First-principles data

Within r²SCAN, L12 PtPd<sub>3</sub> ((001) in-plane biaxial strain of -3%) is found to have a N(E) within ~0.2 eV of E<sub>F</sub> of 1.701 states/eV per atom, a strain energy of 15.90 meV/atom and a mean biaxial stress (tension positive) of -6.268 GPa.
Within AM05, C1 Ge3 Si2 Sn2 in Pmm2 is found to have a N(E) within ~0.2 eV of E<sub>F</sub> of 0.151 states/eV per atom.
Within mBEEF, Ga1 Hf1 Ta1 in Fmmm is found to have a N(E) within ~0.2 eV of E<sub>F</sub> of 0.398 states/eV per atom.
ZrTaNbRu3 in P4mm was studied in r²SCAN, where its N(E) within ~0.2 eV of E<sub>F</sub> equals 0.867 states/eV per atom, its intraband plasma frequency ω<sub>p</sub> (isotropic average) equals 4.597 eV, its Drude ħω_p (ab-plane component) equals 4.464 eV, its intraband plasma energy for polarisation parallel to the c axis equals 4.850 eV, its orientation-averaged ρλ product equals 9.584 10⁻¹⁶ Ω m² and its in-plane ρλ product equals 10.93 10⁻¹⁶ Ω m².
anti-ThCr2Si2-type Er2BiO2 in I4/mmm was studied in GGA-PBEsol (remark: doubtful), where its N(E) within ~0.2 eV of E<sub>F</sub> equals 2.308 states/eV per atom.
Within LDA, Mg1 Ni1 O2 in P4/mmm is found to have a N(E) within ~0.2 eV of E<sub>F</sub> of 0.439 states/eV per atom, an average Fermi velocity of 4.352 10⁵ m/s and a maximum site-projected spin moment of 0.000 μB.
Pb3HgTe4 in R3m (on the lattice of Cd3HgTe4) was studied in r²SCAN+rVV10 (remark: doubtful), where its N(E) within ~0.2 eV of E<sub>F</sub> equals 0.255 states/eV per atom.
Ag2 Au3 Sr1 in P6/mmm was studied in OFR2, where its N(E) within ~0.2 eV of E<sub>F</sub> equals 0.397 states/eV per atom.
Ir1 Mo6 Pt1 in P4/mmm was studied in HSE, where its N(E) within ~0.2 eV of E<sub>F</sub> equals 0.704 states/eV per atom.
Within AM05, B19 MoRh in Pmma (uniaxial [010] strain of +2.4%) is found to have a N(E) within ~0.2 eV of E<sub>F</sub> of 0.781 states/eV per atom, an average Fermi velocity of 5.005 10⁵ m/s and a uniaxial stress (+ tensile, − compressive) of 10.49 GPa.
Within BEEF-vdW, Pb3 Se1 Te3 Zn1 in Pm (with the lattice vectors of Hg<sub>3</sub>ZnSeTe<sub>3</sub>) is found to have a N(E) within ~0.2 eV of E<sub>F</sub> of 0.150 states/eV per atom.
Within rev-vdW-DF2, In4 Pt1 in Pm-3m is found to have a N(E) within ~0.2 eV of E<sub>F</sub> of 0.608 states/eV per atom.
Within optB86b-vdW, Al1 Si1 Sr1 Zn2 in Imm2 is found to have a N(E) within ~0.2 eV of E<sub>F</sub> of 0.219 states/eV per atom.
Within LDA, As4 Cd2 Si1 Sn1 in I-42m (uniaxial [100] strain of +3.6%) is found to have a N(E) within ~0.2 eV of E<sub>F</sub> of 0.099 states/eV per atom, a strain energy of 5.036 meV/atom and a uniaxial stress (+ tensile, − compressive) of 1.816 GPa.
Mg2 Si1 in P4/nmm was studied in r²SCAN, where its N(E) within ~0.2 eV of E<sub>F</sub> equals 0.257 states/eV per atom.
Ca2 La1 N2 in R-3m was studied in LDA (VWN), where its N(E) within ~0.2 eV of E<sub>F</sub> equals 0.228 states/eV per atom.